Computed values

formula, symmetry, system, functional, γ_surf [J m-2]
orthorhombic Ca₃Ag₂Zn, Cmmm, "(100)-oriented surface, film thickness 7.7 Å", PET-OMat-S (machine-learned potential), 0.5